Computed values

Within BEEF-vdW, a (110) slab of Mn2CoAl in P4mm, #99 (d_slab = 8.0 Å) is found to have a magnetization M of 1.91 μB per atom.